ScAl₃O₆ (Cm) was studied in HSE06, where its computed largest energy gap near the Fermi level equals 6.226 eV and its computed gap between the highest occupied and lowest unoccupied levels equals 6.226 eV.
Within PBEsol, a (0001)-oriented surface of Mn₃Ir (P6₃/mmc) (slab thickness = 8.0 Å) (remark: doubtful) is found to have a specific surface energy of 3.1 J/m2.
Within r2SCAN+D3(BJ)-ATM, the (110) surface of BSbO4 (I41/amd) (6.7 Å film) is found to have a specific surface energy of 1.5 J/m2.
Within vdW-DF-cx, P substituting for Te in Mo₂SSe₂Te (P3m1) (site fraction 1/4) is found to have a computed largest energy gap near the Fermi level of 0.314 eV and a computed gap between the highest occupied and lowest unoccupied levels of 0.000 eV.
Within r2SCAN, a (001)-cut slab of TiAu₂ (thickness of about 13 Å, with substitution of the outermost Au by Hg) (remark: doubtful) is found to have a net magnetic moment μ of 0.2 Bohr magnetons per atom.
Within PBE+D3(BJ), an atomically thin sheet of ZrSSe (P-3m1) (3 monolayers) (remark: doubtful) is found to have an ionization potential (IP) of 6.0 eV.
V2NbB3 (P-3m1) was studied in RPBE, where its volume per atom equals 11 Å³/atom.
Within MACE-MPA-0 (machine-learned potential), a neutral O vacancy (site 4 of 5) in Pb2TiHfO6 (Pmm2) (30-atom cell, from the pure elements) is found to have a defect formation energy of 4.5 eV.
Within PBEsol, a neutral Zn monovacancy in BeZnSe₂ (P3m1) (36-atom supercell) is found to have a mean outward relaxation of the nearest neighbours around the defect of -0.179 angstrom and a largest displacement magnitude among host-lattice atoms of 0.229 angstrom.
A neutral W interstitial in TaW₂MoSe₈ (Pmm2) (relative to the pure elements, supercell of 24 atoms) was studied in r2SCAN+rVV10 (remark: doubtful: the cells may differ in a second way, such as a distortion that only some of them made, so their differences needn't come from the stated change), where its defect formation energy equals 2.8 eV.
Neutral antisite Se on the Mo sublattice (site 1 of 3) in WMo₃Se₈ (Pmm2) (24-atom supercell) was studied in LDA (remark: doubtful: the moment doesn't fit the electron count, so bands are partly filled on this k-mesh), where its net μ_spin per cell equals 0.513 μB and its largest single-site spin moment (m_max) equals 0.135 μB.
Ta substituting for Hf in HfO₂ (P4₂/nmc) (biaxial ε_∥ = -2% on (001), doping level 1/8) was studied in AM05, where its net μ_spin per cell equals 1 μB and its largest single-site spin moment (m_max) equals 0.671 μB.